## magnesium orthovanadate in Cmce, no. 64
r2SCAN meta-GGA results
electronic contribution to the dielectric constant: 3.57